Simulation summary

| Crystal | Space group | Functional | Result |
|---|---|---|---|
| lithium bismuthate (LiBiO3) | No. 161 | DFT (PBE) | electron band mass 0.49 m0 |
| Pb3SnSeTe3 | P4/mmm | SCAN | mean atomic volume 32 Å³/atom |